Crystal; Space group; Method; Atomic volume [Å³/atom]
monoclinic Ag₃CuHf₂P₄; Cm, No. 8; PET-OMat-S (machine-learned potential); 18.0